Computed values

1. Ca1 O8 Zn7 in P3m1, No. 156: r2SCAN mean on-site interatomic force constant (IFC) for Ca 197 N/m, mean on-site interatomic force constant (IFC) for Zn 170 N/m, mean on-site interatomic force constant (IFC) for O 193 N/m